Calculated properties

Task: estimate the r²SCAN+rVV10 result for hexagonal NaAgBrCl in P-6m2.
Answer: nearest neighbours (Ag–Br) 2.69 Å and nearest neighbours (Na–Cl) 2.69 Å

Task: estimate the r²SCAN+rVV10 result for monoclinic KNa2InCl4 in P2/m.
Answer: nearest neighbours (Na–Cl) 2.81 Å, nearest neighbours (K–Cl) 3.10 Å and nearest neighbours (In–Cl) 3.11 Å

Task: estimate the r²SCAN result for UO2Br2 in Pnma.
Answer: nearest neighbours (U–O) 1.74 Å and nearest neighbours (U–Br) 2.90 Å

Q: What does r²SCAN give for hexagonal Hf3NiPd2Ga3 in P-6?
A: The nearest neighbours (Pd–Ga) is 2.57 Å, the nearest neighbours (Ni–Ga) is 2.59 Å and the nearest neighbours (Hf–Ni) is 2.63 Å.

Task: estimate the r²SCAN result for Ba2ZnO3 in C2/c.
Answer: nearest neighbours (Zn–O) 1.88 Å and nearest neighbours (Ba–O) 2.63 Å

Task: estimate the r²SCAN result for tetragonal In3Ga4 in I4/mmm.
Answer: nearest neighbours (Ga–Ga) 2.83 Å and nearest neighbours (In–Ga) 3.12 Å

Q: What does r²SCAN give for tetragonal KTbCu2F8 in I422?
A: The nearest neighbours (Cu–F) is 1.89 Å, the nearest neighbours (Tb–F) is 2.29 Å and the nearest neighbours (K–F) is 2.62 Å.

Q: What does r²SCAN give for Ca2Pd4Sb3As in P-4m2?
A: The nearest neighbours (Pd–Sb) is 2.58 Å, the nearest neighbours (Pd–As) is 2.62 Å and the nearest neighbours (Ca–Sb) is 3.42 Å.

Q: What does r²SCAN give for monoclinic Na2Pd2PaS4 in C2/m?
A: The nearest neighbours (Pd–S) is 2.37 Å, the nearest neighbours (Pa–S) is 2.67 Å and the nearest neighbours (Na–S) is 2.90 Å.

Task: estimate the r²SCAN result for cubic KEuIrH6 in F-43m.
Answer: nearest neighbours (Ir–H) 1.68 Å, nearest neighbours (Eu–H) 2.73 Å and nearest neighbours (K–H) 2.73 Å

Task: estimate the r²SCAN result for tetragonal Ca5Pd2In in I4/mcm.
Answer: nearest neighbours (Pd–Pd) 2.77 Å, nearest neighbours (Ca–Pd) 3.04 Å and nearest neighbours (Ca–In) 3.37 Å

Q: What does r²SCAN give for orthorhombic YFe in Pnma?
A: The nearest neighbours (Fe–Fe) is 2.37 Å and the nearest neighbours (Y–Fe) is 2.97 Å.

Task: estimate the r²SCAN+U+rVV10 result for RbTlFeCl4 in P-1.
Answer: nearest neighbours (Fe–Cl) 2.28 Å, nearest neighbours (Tl–Cl) 3.16 Å and nearest neighbours (Rb–Cl) 3.21 Å

Task: estimate the r²SCAN result for orthorhombic CsCuScS3 in Cmcm.
Answer: nearest neighbours (Cu–S) 2.27 Å, nearest neighbours (Sc–S) 2.59 Å and nearest neighbours (Cs–S) 3.56 Å

Q: What does r²SCAN give for Al3TiN4 in Pm-3m?
A: The nearest neighbours (Al–N) is 2.05 Å and the nearest neighbours (Ti–N) is 2.05 Å.

Q: What does r²SCAN+rVV10 give for monoclinic C2H4CdIN5 in P21/c?
A: The nearest neighbours (N–H) is 1.01 Å, the nearest neighbours (C–N) is 1.32 Å, the nearest neighbours (Cd–N) is 2.19 Å and the nearest neighbours (Cd–I) is 2.72 Å.

Q: What does r²SCAN give for orthorhombic MoMnFe in Imma?
A: The nearest neighbours (Fe–Fe) is 2.36 Å, the nearest neighbours (Mn–Mn) is 2.37 Å and the nearest neighbours (Mo–Mn) is 2.78 Å.

Q: What does r²SCAN give for orthorhombic ordered Ba0.625Sr0.125Ca0.25 in Pmc21?
A: The nearest neighbours (Ba–Ba) is 4.29 Å, the nearest neighbours (Ba–Ca) is 4.29 Å and the nearest neighbours (Sr–Ca) is 4.29 Å.

Q: What does r²SCAN+rVV10 give for trigonal HfZr3Bi2Sb2 in P3m1?
A: The nearest neighbours (Hf–Sb) is 2.83 Å, the nearest neighbours (Zr–Sb) is 2.85 Å, the nearest neighbours (Hf–Bi) is 3.00 Å and the nearest neighbours (Zr–Bi) is 3.03 Å.

Task: estimate the r²SCAN result for Ba2(BO3)Cl in P-3m1.
Answer: nearest neighbours (B–O) 1.39 Å, nearest neighbours (Ba–O) 2.57 Å and nearest neighbours (Ba–Cl) 3.27 Å

Task: estimate the r²SCAN result for Hf2Rh2Ag in P4/mbm.
Answer: nearest neighbours (Hf–Rh) 2.67 Å and nearest neighbours (Rh–Ag) 2.92 Å

Q: What does r²SCAN+rVV10 give for orthorhombic LiAlS3O6Cl4 in Pnma?
A: The nearest neighbours (S–O) is 1.44 Å, the nearest neighbours (Li–O) is 2.02 Å and the nearest neighbours (Al–Cl) is 2.14 Å.

Task: estimate the r²SCAN result for monoclinic CsTlBe2F8 in C2/m.
Answer: nearest neighbours (Be–F) 1.48 Å, nearest neighbours (Tl–F) 2.16 Å and nearest neighbours (Cs–F) 3.08 Å

Task: estimate the r²SCAN+rVV10 result for triclinic C12H12N2O8U in P-1.
Answer: nearest neighbours (H–O) 0.97 Å, nearest neighbours (H–C) 1.08 Å, nearest neighbours (C–O) 1.27 Å, nearest neighbours (N–C) 1.33 Å, nearest neighbours (C–C) 1.38 Å and nearest neighbours (U–O) 1.79 Å